DFT results

trigonal K₂Sb₂Te₂Ti₃ [P3̄m1], orbitals: K Sb Te Ti | r2SCAN+rVV10 | K s contribution to the DOS at the Fermi level of the freestanding layer 21 % | Sb s contribution to the DOS at the Fermi level of the freestanding layer 0.00 % | Sb p contribution to the monolayer DOS at the Fermi level 2 % | Te s contribution to the DOS at the Fermi level of the freestanding layer 1 % | Te p contribution to the monolayer DOS at the Fermi level 4 % | Ti s contribution to the DOS at the Fermi level of the freestanding layer 0.00 %